TASK predicts that C_i near the SiO₂/4H-SiC(1-100) interface (at a depth of 5.7 Å in amorphous SiO₂ from interface 1, first shell of 1 O + 1 Si for defect charge +2 and 1 O + 2 Si for -2) (remark: one site in one model; a metastable level in HSE06; includes a wider rearrangement of the stack; the same calculation in HSE06 missed its lab check) has an ε(+2/+1) − E_VBM, 4H-SiC of 0.17 eV and an ε(+1/0) − E_VBM, 4H-SiC of 0.38 eV.
PBE0-D3(BJ) predicts that the gas-phase reaction Mo(NMe2)6 + NH3 → Mo(NH2)(NMe2)5 + HNMe2 (remark: not checked against measurements; the barrier from the reactants' complex may be much higher) has a Δ‡H (one step, 298 K, from separated reactants) of 257.8 kJ mol⁻¹ and a ΔS_act at 298 K, 1 bar (one step, reactants at infinite separation) of -172 J/(mol K).